First-principles data

formula  system  functional  remark  result
HfNi on a HfO2 substrate  -  r²SCAN  a learned potential made the glass; this method failed a lab check: effective work function on HfO₂  effective work function 3.487 eV
β-Al0.25Ga1.75O3/β-Al0.25In0.5Ga1.25O3 heterojunction grown on β-Ga2O3(010)  -  a dielectric-dependent hybrid + spin-orbit coupling  -  electron barrier from the first layer into the second -0.536 eV; calculated first layer's gap 5.240 eV; calculated second layer's gap 4.582 eV
GaO1.29N0.14 on a GaN substrate  -  r²SCAN  a learned potential made the glass  insulator density 5.039 g/cm³; insulator's optical permittivity 3.616
Al0.6875Ga0.3125N/In0.1875Al0.8125N heterojunction grown on Al0.6875Ga0.3125N(10−10)  -  HSE06 + spin-orbit coupling  -  electron barrier from the first layer into the second -0.614 eV; calculated first layer's gap 4.769 eV; calculated second layer's gap 3.737 eV
amorphous Lu0.8Ti0.2O1.6 on Si  -  dielectric-dependent PBE0  a learned potential made the glass; this method failed its lab check  calculated insulator gap 5.571 eV
film of YCu5 on AlGaN2(0001)  -  r²SCAN  -  interface energy 0.66 J/m²
Si→As substitution at the Pt2Si(001)/Si(001) junction interface  0.84×10¹⁴ per cm²  r²SCAN  the Fermi level reaches a band edge; an idealized interface; this method failed its lab check  shift of the electron barrier (doped less clean) -0.21 eV
film of V2AlC on H-terminated diamond(111)  -  r²SCAN  -  interface energy 1.19 J/m²